{"formula": "TaAu2Cu", "sg": "P4mm", "xc": "EAM (force field)", "remark": "without LO-TO splitting", "highest-frequency Γ mode without LO–TO splitting [1/cm]": 207}
{"formula": "V3N2", "sg": "R-3c", "case": "neutral N vacancy (Vac_N), vanadium-rich, 40 atoms/cell", "xc": "BEEF-vdW", "remark": "doubtful: it includes the strain energy of another functional's geometry", "energy of formation [eV]": -0.33}
{"formula": "Ti2Al(010) surface", "sg": "Pnma", "case": "slab thickness = 9.0 Å", "xc": "HSEsol", "calculated band-gap energy [eV]": 0.00}
{"formula": "Rh5Co(10-10) surface", "sg": "P-3m1", "case": "slab thickness = 4.6 Å", "xc": "r2SCAN", "net magnetization [μ_B/atom]": 1.23}
{"formula": "Hf4CrN3", "sg": "P63/mmc", "case": "Ti dopant on a Hf site (TiHf) (3-fold site), 12.5% Ti doping", "xc": "WC", "density of states within about 0.4 eV of the Fermi energy [states/eV per atom]": 0.517, "electron spin polarization in an energy window around E_F [%]": 4.17, "net magnetic moment of the simulation cell (spin only) [μ_B]": 4.867, "largest single-site spin moment (m_max) [μ_B]": 2.496}
{"formula": "Y3N2", "sg": "R-3m", "xc": "r2SCAN", "cell length a [Å]": 3.488, "c-axis length [Å]": 26.37, "ρ [g cm⁻³]": 5.286, "avg. NN distance r_NN [Å]": 2.398, "shortest interatomic distance [Å]": 2.376}
{"formula": "MgHg2Te3(100) surface", "sg": "Imm2", "case": "slab thickness = 9.2 Å", "xc": "LAK", "remark": "doubtful: it includes the strain energy of another functional's geometry", "E_surf [J/m2]": 0.22}
{"formula": "MnAu2Ag6(001) surface", "sg": "C2/m", "case": "slab thickness = 18.1 Å", "xc": "EV93", "calculated band-gap energy [eV]": 0.00}
{"formula": "Co3Ir3Cu2Al6", "sg": "Pm", "xc": "HSE06", "calculated band-gap energy [eV]": 0.00}
{"formula": "Ta2W3Mo2", "case": "(10-11) film, about 11 Å thick (on the ordered crystal's own axes), with Al for the outermost Ta", "xc": "LDA", "density of states within about 0.2 eV of the Fermi energy [states/eV per atom]": 0.590}
{"formula": "Ca2Pd4ZnSb3", "sg": "P-4m2", "case": "neutral Sb vacancy (4-fold site), 30-atom cell, from the pure elements", "xc": "AM05", "remark": "doubtful: it includes the strain energy of another functional's geometry", "energy of formation [eV]": 1.77}
{"formula": "YHOSe", "sg": "P21/m", "case": "(010) surface, 17.8 Å film", "xc": "HSE06", "separation of the film's two opposite outermost atomic planes [Å]": 17.47, "shortest interatomic distance [Å]": 0.960}
{"formula": "Cs4PdPtTe4", "sg": "C2/m", "xc": "TPSS", "formation energy [eV atom⁻¹]": -0.82}
{"formula": "Zr4CoNiPt2", "sg": "Pm", "xc": "r2SCAN", "density of states within about 0.4 eV of the Fermi energy [states/eV per atom]": 0.734, "G_VRH [GPa]": 42.25, "aggregate Young's modulus Y (VRH) [GPa]": 116.5, "enthalpy of mixing ΔH_mix from the Pmc21 end members Zr2CoPt and Zr2NiPt [meV atom⁻¹]": -4.834, "Poisson's ratio (Hill)": 0.380, "polycrystalline longitudinal elastic wave velocity v_l [km/s]": 4.627}
{"formula": "In4SbSe3", "sg": "I4/mmm", "case": "(100) surface, 8.8 Å film", "xc": "r2SCAN", "avg. NN distance r_NN [Å]": 2.891, "separation of the film's two opposite outermost atomic planes [Å]": 6.415, "shortest interatomic distance [Å]": 2.839}
{"formula": "Ni2AuInSb(11-20) surface", "sg": "P3m1", "case": "slab thickness = 4.2 Å", "xc": "PBEsol+DMFT", "maximum long-time d-shell magnetic moment in the paramagnetic phase [μ_B]": 0.186, "max. d-shell μ_inst [μ_B]": 0.992, "mass enhancement m*/m": 1.484}
{"formula": "MgLaNi2Ga2", "sg": "P-3m1", "xc": "HSE06", "calculated band-gap energy [eV]": 0.00}
{"formula": "Mg3TiRh4", "sg": "R-3m", "case": "(10-10) surface, 5.0 Å film", "xc": "PBEsol", "E_surf [J/m2]": 2.10}
{"formula": "CrAuF6", "sg": "R-3", "case": "Ni substituting for Cr, 1 in 4", "xc": "TM", "net magnetic moment of the simulation cell (spin only) [μ_B]": 8.001, "largest single-site spin moment (m_max) [μ_B]": 2.034}
{"formula": "HfPd", "sg": "Cmcm", "case": "Zn dopant on a Pd site (ZnPd), on 1 of 12 sublattice sites", "xc": "LDA", "density of states within about 0.4 eV of the Fermi energy [states/eV per atom]": 0.800}
{"formula": "SrAg5In", "case": "(100) thin film, ≈7 Å thick, Ag → Hg substitution at the outermost Ag sites", "xc": "HSEsol+SOC", "calculated band-gap energy [eV]": 0.00}
{"formula": "BaSi2", "sg": "P4332", "case": "Ga substituting for Si, 6.25% Ga", "xc": "SCAN", "calculated E_LUMO − E_HOMO [eV]": 0.000}
{"formula": "CdHg3S2Te2", "sg": "Amm2", "case": "neutral S vacancy (VS), 32-site supercell, all Δμ = 0 relative to the elemental phases", "xc": "SevenNet-0 (machine-learned potential)", "energy of formation [eV]": 0.79}
{"formula": "InAl3As2Sb2", "sg": "Cm", "xc": "N12", "B_0 [GPa]": 58}